Calculated properties

r²SCAN+D3(BJ) predicts that In2Al2As2SbP (space group Pm) (remark: doubtful: it includes the strain energy of another functional's geometry) has an energy of mixing from InAlAsSb and InAlAsP in the Pmn21 structure of 19.07 meV/atom.